## free-standing (001) slab of tetragonal (P42/nmc) HfO2 with 6 cation layers, indices for (a, b, c) = (3.6, 3.6, 5.2) Å, substitutional NH on O sites, 2 per 25 Å² on each side
r²SCAN+rVV10 results
remark: not checked against measurements; it may have no barrier to the lower form; sensitive to the arrangement of H; only metastable; the k-mesh can miss a band edge
average ionization potential of the two surfaces: 4.55 eV
electron affinity averaged over both surfaces: 1.62 eV
calculated band gap E_g (counting any surface states): 2.93 eV